[r2SCAN+rVV10] IrSnCoTe2S [P2_1, monoclinic]: mass density = 9.30 g/cm^3, energy relative to competing phases = 125 meV/atom, cohesive energy (E_coh) = 4.30 eV per atom
[r2SCAN] Ga11KO17 [P6_3/mmc, hexagonal]: mass density = 5.16 g/cm^3, energy relative to competing phases = -7 meV/atom, cohesive energy (E_coh) = 4.86 eV per atom
[r2SCAN] Hf3AsN3 [R3m, rhombohedral]: mass density = 11.01 g/cm^3, energy relative to competing phases = 91 meV/atom, cohesive energy (E_coh) = 6.80 eV per atom
[r2SCAN+D4] PaPo2 [P-3m1, trigonal]: mass density = 8.68 g/cm^3, energy relative to competing phases = 29 meV/atom
[r2SCAN] Ba3CaMgSi2N6 [Cc]: mass density = 4.72 g/cm^3, energy relative to competing phases = 27 meV/atom, cohesive energy (E_coh) = 4.86 eV per atom
[r2SCAN] FeBiCl4 [C2/m, monoclinic]: mass density = 4.05 g/cm^3, energy relative to competing phases = 71 meV/atom, cohesive energy (E_coh) = 3.01 eV per atom
[r2SCAN+rVV10] GeS [Pmc21]: mass density = 4.16 g/cm^3, energy relative to competing phases = 40 meV/atom, cohesive energy (E_coh) = 3.83 eV per atom; vs measured: GeS (Pnma): cohesive energy = 715 kJ/mol (heats of formation); GeS (amorphous): density = 3.31 g/cm³
[r2SCAN] Nb2Ni3Pd3 [P21/m]: mass density = 10.27 g/cm^3, energy relative to competing phases = 56 meV/atom, cohesive energy (E_coh) = 5.20 eV per atom, DOS at the Fermi level = 0.40 per eV per atom
[r2SCAN+U+rVV10] FeAsO4 [Pnma, orthorhombic]: mass density = 4.43 g/cm^3, energy relative to competing phases = 45 meV/atom; vs measured: FeAsO4 (monoclinic, P21/c): density = 4.32 g/cm³ (single crystal, specific gravity)
[r2SCAN+rVV10] WZnBa2O6 [R-3m, rhombohedral]: mass density = 7.47 g/cm^3, energy relative to competing phases = 35 meV/atom, cohesive energy (E_coh) = 5.88 eV per atom
[r2SCAN+rVV10] cubic perovskite PaKO3: mass density = 6.44 g/cm^3, energy relative to competing phases = -62 meV/atom, cohesive energy (E_coh) = 6.66 eV per atom
[r2SCAN] Fe4GeAs [P-62m]: mass density = 6.47 g/cm^3, energy relative to competing phases = 130 meV/atom, cohesive energy (E_coh) = 4.19 eV per atom, DOS at the Fermi level = 0.50 per eV per atom
[r2SCAN] Al3W [I4/mmm, tetragonal]: mass density = 7.37 g/cm^3, energy relative to competing phases = 77 meV/atom, cohesive energy (E_coh) = 4.81 eV per atom, DOS at the Fermi level = 0.60 per eV per atom
[r2SCAN+U] LaCoO3 [R-3c]: mass density = 7.31 g/cm^3, energy relative to competing phases = -27 meV/atom; vs measured: density = 7.3 g/cm³ (perovskite, from unit-cell volume)
[r2SCAN] Al4Bi2O9 [Pbam, orthorhombic]: mass density = 6.21 g/cm^3, energy relative to competing phases = -27 meV/atom, cohesive energy (E_coh) = 5.63 eV per atom; vs measured: density = 6.12 g/cm³
[r2SCAN+rVV10] V2PTe2 [R-3m]: mass density = 6.05 g/cm^3, energy relative to competing phases = 102 meV/atom, cohesive energy (E_coh) = 4.28 eV per atom, DOS at the Fermi level = 0.40 per eV per atom
[r2SCAN+rVV10] CaP2F12 [P-4m2, tetragonal]: mass density = 2.88 g/cm^3, energy relative to competing phases = 21 meV/atom, cohesive energy (E_coh) = 4.45 eV per atom
[r2SCAN] ZrPtBa3Se2S4 [Cc, monoclinic]: mass density = 5.42 g/cm^3, energy relative to competing phases = 69 meV/atom, cohesive energy (E_coh) = 5.00 eV per atom
[r2SCAN] Nb2AlLa2K2O10 [I4/mmm, tetragonal]: mass density = 5.31 g/cm^3, energy relative to competing phases = 20 meV/atom, cohesive energy (E_coh) = 6.32 eV per atom, DOS at the Fermi level = 0.07 per eV per atom
[r2SCAN] Ta3GeSi5 [C2, monoclinic]: mass density = 9.51 g/cm^3, energy relative to competing phases = 31 meV/atom, cohesive energy (E_coh) = 6.08 eV per atom, DOS at the Fermi level = 0.33 per eV per atom
[r2SCAN] NaAg3Ru2(SO4)6 [C2/m]: mass density = 4.00 g/cm^3, cohesive energy (E_coh) = 4.24 eV per atom
[r2SCAN] monoclinic VLaO4: mass density = 5.04 g/cm^3, energy relative to competing phases = 10 meV/atom, cohesive energy (E_coh) = 6.60 eV per atom
[r2SCAN] Ba3Cu2In2O5Se2 [I4/mmm]: mass density = 6.66 g/cm^3, energy relative to competing phases = -1 meV/atom, cohesive energy (E_coh) = 4.61 eV per atom
[r2SCAN+rVV10] Nb4InBi [I4mm]: mass density = 8.96 g/cm^3, cohesive energy (E_coh) = 5.37 eV per atom, DOS at the Fermi level = 0.872 per eV per atom
[r2SCAN+rVV10] Te2SO7 [Pmn2_1, orthorhombic]: mass density = 4.65 g/cm^3, energy relative to competing phases = -45 meV/atom, cohesive energy (E_coh) = 4.07 eV per atom; vs measured: density = 4.61 g/cm³ (calculated from X-ray cell)
[r2SCAN] Ti2HoNaO6 [Pmn2_1, orthorhombic]: mass density = 5.79 g/cm^3, energy relative to competing phases = 27 meV/atom
[r2SCAN+rVV10] PtPbBr6 [C2/c, monoclinic]: mass density = 6.18 g/cm^3, energy relative to competing phases = -28 meV/atom, cohesive energy (E_coh) = 2.89 eV per atom
[r2SCAN] Cu3NbPo4 [P-43m, cubic]: mass density = 8.20 g/cm^3, cohesive energy (E_coh) = 3.46 eV per atom
[r2SCAN+U] Ba6Mn5V2O42P11 [P1, triclinic]: mass density = 4.20 g/cm^3, energy relative to competing phases = 18 meV/atom
[r2SCAN+rVV10] K5AgO2S [P4/mmm]: mass density = 2.51 g/cm^3, energy relative to competing phases = 33 meV/atom, cohesive energy (E_coh) = 2.99 eV per atom
[LDA] AlCuPt4 [Cm, monoclinic]: mass density = 17.38 g/cm^3, energy relative to competing phases = 49 meV/atom, DOS at the Fermi level = 0.61 per eV per atom
[PBEsol] AlPt4 [P4/m, tetragonal]: mass density = 18.28 g/cm^3, energy relative to competing phases = 29 meV/atom, DOS at the Fermi level = 0.92 per eV per atom